DFT results

According to PBEsol, B-site C (C_B) in a sheet of boron monoselenide (BSe) (1 out of 32) has a vacuum work function of 3.47 eV.

According to BEEF-vdW, a (110)-oriented surface of monoclinic Sc8FeCu2 (C2/m, monoclinic) (13.4 Å slab) has a vacuum work function of 3.29 eV.